Computed values

r²SCAN gives BaLuGaTaN3 (space group Cmcm) a modulus of elasticity in shear of 45 GPa and a modulus of elasticity in tension of 116 GPa.

r²SCAN predicts that KNa3Nb2SbAsO12 (space group C2/m) has a modulus of elasticity in shear of 82 GPa and a modulus of elasticity in tension of 203 GPa.